Computed values

AlH(N(CH3)2)2 adsorbed on the (110) surface of RuAl terminated by both Al and Ru by rev-vdW-DF2 → longest C–H bond in the adsorbed species 1.17 angstrom, Al–H bond length in the adsorbate 1.83 angstrom